First-principles data

| compound | space group | method | remark | formation energy referenced to the Fm-3m phases of MgO and BaO [meV/atom] |
|---|---|---|---|---|
| BaMgO2 | P4/mmm | r2SCAN | doubtful: the cell and its end members may not have kept one structure | 694.1 |